First-principles data

r²SCAN predicts that Sc4ZrRh (C2/m) has an elastic constant C44 of 45.4 GPa, an elastic constant C55 of 38.6 GPa, an elastic constant C66 of 41.4 GPa, an elastic constant C15 of -2.9 GPa, an elastic constant C25 of -10.1 GPa and an elastic constant C35 of 7.4 GPa.

r²SCAN+rVV10 predicts that MgAl2Cl8 (No. 15) has an elastic constant C11 of 27.0 GPa, an elastic constant C12 of 10.3 GPa, an elastic constant C13 of 10.0 GPa, an elastic constant C22 of 12.5 GPa, an elastic constant C23 of 6.6 GPa and an elastic constant C33 of 26.2 GPa.

r²SCAN predicts that Sc3PtGa5 (P-62m) has an elastic constant C11 of 192 GPa, an elastic constant C12 of 56.2 GPa, an elastic constant C13 of 75.5 GPa, an elastic constant C33 of 196 GPa and an elastic constant C44 of 90.3 GPa.

r²SCAN predicts that LaNiRu (No. 74) has an elastic constant C44 of 46.0 GPa, an elastic constant C55 of 35.4 GPa and an elastic constant C66 of 25.0 GPa.

r²SCAN predicts that V2W3Cr (No. 65) has an elastic constant C44 of 86.5 GPa, an elastic constant C55 of 86.3 GPa and an elastic constant C66 of 143 GPa.

r²SCAN+U predicts that Na2TiCl4 (Pbam) has an elastic constant C11 of 50.3 GPa, an elastic constant C12 of 21.8 GPa, an elastic constant C13 of 18.1 GPa, an elastic constant C22 of 39.6 GPa, an elastic constant C23 of 19.9 GPa and an elastic constant C33 of 49.2 GPa.

r²SCAN predicts that Sc2CO (No. 59) has an elastic constant C44 of 140 GPa, an elastic constant C55 of 103 GPa and an elastic constant C66 of 148 GPa.

r²SCAN predicts that HfMnCo (No. 74) has an elastic constant C11 of 228 GPa, an elastic constant C12 of 62.3 GPa, an elastic constant C13 of 84.0 GPa, an elastic constant C22 of 288 GPa, an elastic constant C23 of 134 GPa and an elastic constant C33 of 192 GPa.

r²SCAN+U predicts that YFe2O4 (C2/m) has an elastic constant C11 of 237 GPa, an elastic constant C12 of 124 GPa, an elastic constant C13 of 129 GPa, an elastic constant C22 of 238 GPa, an elastic constant C23 of 121 GPa and an elastic constant C33 of 215 GPa.

r²SCAN predicts that FeGeSi30 (P1) has an elastic constant C24 of -3.2 GPa, an elastic constant C25 of 5.1 GPa, an elastic constant C26 of 6.5 GPa, an elastic constant C34 of 8.1 GPa, an elastic constant C35 of 3.0 GPa and an elastic constant C36 of 3.9 GPa.

r²SCAN+rVV10 predicts that C24H18Cl4Mn2N12 (No. 2) has an elastic constant C44 of 7.2 GPa, an elastic constant C55 of 7.0 GPa, an elastic constant C66 of 2.4 GPa, an elastic constant C14 of 2.5 GPa, an elastic constant C15 of 1.1 GPa and an elastic constant C16 of -0.5 GPa.

r²SCAN gives CsLiN2H4S2O6 (P-1) an elastic constant C44 of 6.1 GPa, an elastic constant C55 of 13.6 GPa, an elastic constant C66 of 12.8 GPa, an elastic constant C14 of 0.7 GPa, an elastic constant C15 of 1.9 GPa and an elastic constant C16 of -0.4 GPa.

r²SCAN predicts that Pr4Mg7Ge6 (No. 12) has an elastic constant C44 of 49.3 GPa, an elastic constant C55 of 41.4 GPa, an elastic constant C66 of 52.8 GPa, an elastic constant C15 of 11.4 GPa, an elastic constant C25 of -7.5 GPa and an elastic constant C35 of -0.9 GPa.

r²SCAN predicts that Fe3PtP4 (No. 6) has an elastic constant C44 of 123 GPa, an elastic constant C55 of 110 GPa, an elastic constant C66 of 83.0 GPa, an elastic constant C15 of 2.4 GPa, an elastic constant C25 of -1.5 GPa and an elastic constant C35 of 8.5 GPa.

r²SCAN gives LiBa2Si3 (No. 70) an elastic constant C11 of 94.3 GPa, an elastic constant C12 of 20.0 GPa, an elastic constant C13 of 20.3 GPa, an elastic constant C22 of 92.3 GPa, an elastic constant C23 of 20.7 GPa and an elastic constant C33 of 73.0 GPa.

r²SCAN+U predicts that Ba2Fe2AlF11 (No. 145) has an elastic constant C11 of 103 GPa, an elastic constant C12 of 47.4 GPa, an elastic constant C13 of 44.5 GPa, an elastic constant C33 of 59.5 GPa, an elastic constant C44 of 18.5 GPa and an elastic constant C14 of -5.0 GPa.

r²SCAN+rVV10 gives C4H8Br2CdN8 (No. 14) an elastic constant C44 of 14.1 GPa, an elastic constant C55 of 14.0 GPa, an elastic constant C66 of 6.4 GPa, an elastic constant C15 of -6.6 GPa, an elastic constant C25 of -3.4 GPa and an elastic constant C35 of -17.8 GPa.

r²SCAN predicts that BaLaAlO4 (No. 19) has an elastic constant C44 of 49.3 GPa, an elastic constant C55 of 65.9 GPa and an elastic constant C66 of 41.7 GPa.

r²SCAN gives MgVRh2 (No. 123) an elastic constant C11 of 248 GPa, an elastic constant C12 of 132 GPa, an elastic constant C13 of 135 GPa, an elastic constant C33 of 207 GPa, an elastic constant C44 of 95.9 GPa and an elastic constant C66 of 90.6 GPa.

r²SCAN+rVV10 gives SrLa5P6 (No. 12) an elastic constant C11 of 115 GPa, an elastic constant C12 of 44.2 GPa, an elastic constant C13 of 54.5 GPa, an elastic constant C22 of 116 GPa, an elastic constant C23 of 54.2 GPa and an elastic constant C33 of 104 GPa.

r²SCAN predicts that La2Ni2In3 (C2/m) has an elastic constant C44 of 46.1 GPa, an elastic constant C55 of 30.1 GPa, an elastic constant C66 of 30.0 GPa, an elastic constant C15 of 8.2 GPa, an elastic constant C25 of -0.6 GPa and an elastic constant C35 of 4.4 GPa.

r²SCAN+U gives NiMnF6 (No. 148) an elastic constant C15 of -8.9 GPa.

r²SCAN gives Mg2B2O5 (P21/c) an elastic constant C46 of -3.4 GPa.

r²SCAN gives YInSi (No. 63) an elastic constant C11 of 119 GPa, an elastic constant C12 of 50.1 GPa, an elastic constant C13 of 55.1 GPa, an elastic constant C22 of 92.8 GPa, an elastic constant C23 of 46.5 GPa and an elastic constant C33 of 131 GPa.

r²SCAN+rVV10 predicts that NiMnSe4 (No. 10) has an elastic constant C46 of -8.1 GPa.

r²SCAN predicts that YAu2(SO4)4 (No. 12) has an elastic constant C11 of 90.9 GPa, an elastic constant C12 of 24.6 GPa, an elastic constant C13 of 8.5 GPa, an elastic constant C22 of 150 GPa, an elastic constant C23 of 44.2 GPa and an elastic constant C33 of 84.8 GPa.

r²SCAN gives Ca3CuAl3Sn2 (P-62m) an elastic constant C11 of 102 GPa, an elastic constant C12 of 36.8 GPa, an elastic constant C13 of 29.8 GPa, an elastic constant C33 of 116 GPa and an elastic constant C44 of 54.6 GPa.

r²SCAN gives LaPd3Si2 (No. 12) an elastic constant C11 of 219 GPa, an elastic constant C12 of 95.5 GPa, an elastic constant C13 of 103 GPa, an elastic constant C22 of 186 GPa, an elastic constant C23 of 103 GPa and an elastic constant C33 of 190 GPa.

r²SCAN predicts that Pd7Pt3 (No. 12) has an elastic constant C46 of 0.6 GPa.

r²SCAN+rVV10 predicts that C12H16Br2N2Na2O7S2 (C2) has an elastic constant C46 of -1.1 GPa.

r²SCAN+rVV10 gives SOCl2 (No. 14) an elastic constant C46 of -1.9 GPa.

r²SCAN predicts that V2O5 (No. 12) has an elastic constant C46 of 0.1 GPa.